Within DFT-r2SCAN, Ir3Sr2O9 (I23) is found to have a magnetic moment per atom of 0.14 μ_B/atom.

Within DFT-r2SCAN, NbZrSr2O6 (Fm-3m) is found to have a magnetic moment per atom of 0.00 μ_B/atom.

Within r2SCAN+U, InCu2Rb3F9 (C2/m) is found to have a magnetic moment per atom of 0.07 μ_B/atom.

Within DFT-r2SCAN, NaPuC2O6 (Pmc21) is found to have a magnetic moment per atom of 0.00 μ_B/atom.

ReYbO3 (Pnma) was studied in DFT-r2SCAN, where its magnetic moment per atom equals 0.00 μ_B/atom.

CsRhF5 (Imma) was studied in DFT-r2SCAN, where its magnetic moment per atom equals 0.00 μ_B/atom.

CrPS (P213) was studied in DFT-r2SCAN, where its magnetic moment per atom equals 1.00 μ_B/atom.

Within r2SCAN+rVV10, C6H14CuN2O5 (C2/c) is found to have a magnetic moment per atom of 0.00 μ_B/atom.

Within DFT-r2SCAN, Pt2O2F3 (C2/c) is found to have a magnetic moment per atom of 0.00 μ_B/atom.

Zn2Pd5Ni (Pbam) was studied in DFT-r2SCAN, where its magnetic moment per atom equals 0.20 μ_B/atom.

Within DFT-r2SCAN, Fe2TaHf (Fm-3m) is found to have a magnetic moment per atom of 0.00 μ_B/atom.

La2CoZnN (P4/mmm) was studied in DFT-r2SCAN, where its magnetic moment per atom equals 0.33 μ_B/atom.

RuCaF6 (R-3) was studied in DFT-r2SCAN, where its magnetic moment per atom equals 0.25 μ_B/atom.

Within r2SCAN+U, TiSrCsF6 (Imma) is found to have a magnetic moment per atom of 0.11 μ_B/atom.

Within r2SCAN+U, Pd4Cu3SrO12 (Im-3) is found to have a magnetic moment per atom of 0.15 μ_B/atom.

Rh6Cr5As (Immm) was studied in DFT-r2SCAN, where its magnetic moment per atom equals 0.00 μ_B/atom.

Co2PbTlBr8 (R-3) was studied in r2SCAN+U+rVV10, where its magnetic moment per atom equals 0.52 μ_B/atom.

La2NiPt4Sn3 (P-4m2) was studied in DFT-r2SCAN, where its magnetic moment per atom equals 0.02 μ_B/atom.

Within DFT-r2SCAN, Sc2Fe5GeB2 (P4/mbm) is found to have a magnetic moment per atom of 0.74 μ_B/atom.

Within DFT-r2SCAN, CoNbB (P-62m) is found to have a magnetic moment per atom of 0.00 μ_B/atom.

Within r2SCAN+U, Mn3CrO6 (P1) is found to have a magnetic moment per atom of 0.00 μ_B/atom.

Within r2SCAN+U+rVV10, Mn2CuPbCl8 (Cmmm) is found to have a magnetic moment per atom of 0.00 μ_B/atom.

MoK2H7 (C2/c) was studied in DFT-r2SCAN, where its magnetic moment per atom equals 0.10 μ_B/atom.

Within DFT-r2SCAN, Co3Mg2Ge (R-3m) is found to have a magnetic moment per atom of 0.00 μ_B/atom.